- a free-standing (001) film of 6 cation layers cut from monoclinic (P21/c) HfO2, at -3% biaxial strain, bare: HSE06 on r2SCAN+rVV10 geometries (remark: this method missed its lab check; the k-mesh can miss a band edge) ionisation energy (from the bulk band edge, mean of both faces) 8.82 eV
- InGaZnO₄ in the amorphous phase, Zn atom (bonded to 4 O; to 5 O without the defect; 3.29 Å from the defect) at interstitial H (charge -1; as a hydroxyl; nearest metals Zn at 2.4 Å, Ga at 2.7 Å, In at 2.8 Å, In at 2.9 Å and Zn at 3.3 Å): r2SCAN (remark: such values missed their lab check; a learned potential made the glass; metals trap two of the electrons, and in HSE06 such forms are almost never as stable as charge +1; includes a lasting rearrangement of the glass) quadrupole coupling C_Q of ⁶⁷Zn 42.5 MHz, field-gradient asymmetry η 0.21
- tetragonal (P42/nmc) Hf₀.₅Zr₀.₅O₂ co-doped with La on 6.25% and Ge on 3.12% of the cation sites, with compensating vacancies on 1.56% of the O sites, stress-free, one quasi-random Zr15Hf14La2GeO63 cell: r2SCAN+rVV10 effective coordination number of La 7.8, mean bond length of La 2.428 Å, effective coordination number of Hf 6.7, mean bond length of Hf 2.142 Å, effective coordination number of Zr 6.5, mean bond length of Zr 2.145 Å
- the reaction Al(CH3)2Cl* → Al(CH3)2* + Cl* on Al-terminated RuAl(100): optB88-vdW//rev-vdW-DF2 (remark: this method puts whole depositions too far uphill) reaction energy (each species adsorbed separately) 0.52 eV